Computed values

1. bare W(110), MoOF4 adsorbed on a full inhibitor layer of (dimethylamino)trimethylsilane (bound by SiMe3(NMe2) → SiC5H14N* + ½ H2; 2.0 per nm²), 1.48 nm² cell, gas at 10 Pa: transition-state theory on optB88-vdW//r²SCAN+rVV10 (remark: not checked against measurements; with estimated vibrations) log10 of the fractional coverage of physisorbed or chemisorbed intact molecules in equilibrium with the gas at 400 °C, not counting reactions -2.4
2. substoichiometric polar Pca2_1 Hf0.5Zr0.5O2 with uncompensated oxygen vacancies occupying 6.25% of the O sublattice, zero external stress, one Hf16Zr16O60 SQS supercell, one domain, index 1 for the long axis and 3 for the polar axis, pointing along P relative to fluorite: LDA (remark: not checked against measurements) C11 389 GPa, C22 368 GPa, C33 290 GPa, C23 118 GPa, C13 122 GPa, C12 169 GPa
3. Al(Me-amd)(CH3) adsorbed on Ru(10-11), Me-amd: N,N'-dimethylacetamidinate: rev-vdW-DF2 intramolecular C–C bond length of the adsorbed species 1.51 Å
4. P substituting for Al at the Σ5 (310)[001] symmetric tilt grain boundary in CsCl-type IrAl, substituting for Al 0.2 Å from the boundary plane, one solute atom per 0.85 nm²: r²SCAN (remark: not checked against measurements; the solute relaxes over 1 Å off that site) segregation energy from substitutional solution in the IrAl bulk (negative when the solute is bound) -2.26 eV
5. a-InGaZnO4 (low density, 4.75 g/cc), Ga atom (neighbours O at 1.81, 1.84 and 1.84 Å; H at 1.65 Å; nearest metal In at 2.97 Å; 1.65 Å from the defect) at an O vacancy holding one H (charge +1; as H on metal; the missing O was bonded to 1 Ga and 3 Zn; nearest metals Ga at 1.7 Å, Zn at 2.0 Å, Zn at 2.3 Å, Zn at 2.6 Å and Ga at 3.8 Å): HSE06 ΔSCF on r²SCAN geometries (remark: not checked against measurements; a learned potential made the glass; without the cell's charged background, about 0.2 eV higher per unit of positive charge) gallium 2p core-level binding energy minus its mean value in the film without defects 0.40 eV
6. gas-phase reaction Rh(cod)Cp → Rh(cyclo[CH2CH2CHCHCH2CHCHCH])Cp + H, cod: 1,5-cyclooctadiene: RPBE//PBE0-D3(BJ) (remark: not checked against measurements) enthalpy of reaction at 298 K 336.7 kJ mol⁻¹
7. amorphous Ga-Zn oxide (Ga:Zn = 2:1), Zn atom (neighbours O at 1.90, 1.95 and 2.04 Å; H at 1.79 Å; nearest metal Zn at 2.80 Å; 1.79 Å from the defect) at interstitial H (charge 0; as H on metal; nearest metals Zn at 1.7 Å, Zn at 1.8 Å, Zn at 2.1 Å, Ga at 3.3 Å and Ga at 3.5 Å): HSE06 on r²SCAN geometries (remark: a learned potential made the glass; this form is never the stable one in HSE06) spin-up minus spin-down s-electron count in the atomic PAW sphere -0.006 electrons, α minus β p-electron population in the atom's PAW sphere 0.006 electrons, local d spin magnetization in the PAW sphere 0.027 electrons
8. GeSi3 (P-4m2), substitutional strontium impurity at the silicon site, ordered alloy, Wyckoff 2g, site coordination 2 Si + 2 Ge, d_avg = 2.38 Å: HSE06 (remark: a charge may not be stable; this method missed its lab check) lowest stable charge state -2 e